DFT results

Crystal	Symmetry	Theory	Result
Ta2MnFe3	R-3m	r2SCAN+SOC	orbital contribution to the Ta magnetic moment with spins oriented along the c axis -0.015 Bohr magnetons; orbital contribution to the Mn magnetic moment with spins oriented along the c axis 0.006 Bohr magnetons; tantalum orbital moment m$_{orb}$ for S ∥ a -0.013 Bohr magnetons; manganese orbital moment m$_{orb}$ for S ∥ a -0.004 Bohr magnetons
Li3FeO4	P2/c	r2SCAN+SOC	Fe orbital magnetic moment (spin quantization axis along [4 0 −3]) 0.004 Bohr magnetons; orbital moment μ$_L$ of Fe for b-axis magnetisation 0.003 Bohr magnetons
Pt$_9$RhMg$_2$	P4/mmm	r2SCAN+SOC	orbital contribution to the Rh magnetic moment with spins oriented along the c axis 0.005 Bohr magnetons; rhodium orbital moment m$_{orb}$ for S ∥ a 0.039 Bohr magnetons
VPdSe$_4$	Cm	r2SCAN+SOC	orbital moment per V atom for M ∥ [−0.11 0 1] -0.010 Bohr magnetons
AuPt$_4$Ni	P4/mmm	r2SCAN+SOC	orbital contribution to the Ni magnetic moment with spins oriented along the c axis 0.035 Bohr magnetons; nickel orbital moment m$_{orb}$ for S ∥ a -0.003 Bohr magnetons
Fe$_2$LaGeSi	I4mm	r2SCAN+SOC	orbital contribution to the Fe magnetic moment with spins oriented along the c axis 0.074 Bohr magnetons; orbital contribution to the Si magnetic moment with spins oriented along the c axis -0.002 Bohr magnetons; lanthanum orbital moment m$_{orb}$ for S ∥ a -0.011 Bohr magnetons; iron orbital moment m$_{orb}$ for S ∥ a 0.079 Bohr magnetons; silicon orbital moment m$_{orb}$ for S ∥ a -0.002 Bohr magnetons
Al$_2$Ir$_2$Mn$_2$TaZr	P-4m2	r2SCAN+SOC	orbital contribution to the Mn magnetic moment with spins oriented along the c axis 0.023 Bohr magnetons; orbital contribution to the Ir magnetic moment with spins oriented along the c axis 0.022 Bohr magnetons; manganese orbital moment m$_{orb}$ for S ∥ a 0.030 Bohr magnetons
ordered Cs$_2$K$_{0.5}$Li$_{0.5}$FeF$_6$	R-3m	r2SCAN+SOC	orbital contribution to the Fe magnetic moment with spins oriented along the c axis 0.012 Bohr magnetons; iron orbital moment m$_{orb}$ for S ∥ a 0.012 Bohr magnetons
OsRbBr$_6$	R-3m	r2SCAN+SOC	orbital contribution to the Os magnetic moment with spins oriented along the c axis 0.064 Bohr magnetons; orbital contribution to the Br magnetic moment with spins oriented along the c axis 0.022 Bohr magnetons; osmium orbital moment m$_{orb}$ for S ∥ a 0.050 Bohr magnetons; bromine orbital moment m$_{orb}$ for S ∥ a 0.016 Bohr magnetons
RhPt6Au	C2/m	r2SCAN+SOC	orbital moment per Rh atom for M ∥ [−0.14 0 1] -0.007 Bohr magnetons; orbital moment per Au atom for M ∥ [−0.14 0 1] 0.005 Bohr magnetons; orbital moment μ$_L$ of Rh for b-axis magnetisation 0.010 Bohr magnetons; orbital moment μ$_L$ of Au for b-axis magnetisation 0.008 Bohr magnetons
MnLa$_2$Sb$_4$	P-4m2	r2SCAN+SOC	orbital contribution to the La magnetic moment with spins oriented along the c axis -0.007 Bohr magnetons; orbital contribution to the Mn magnetic moment with spins oriented along the c axis 0.025 Bohr magnetons; manganese orbital moment m$_{orb}$ for S ∥ a 0.025 Bohr magnetons
Ir$_3$Cr	P6$_3$/mmc	r2SCAN+SOC	orbital contribution to the Ir magnetic moment with spins oriented along the c axis 0.069 Bohr magnetons; iridium orbital moment m$_{orb}$ for S ∥ a 0.078 Bohr magnetons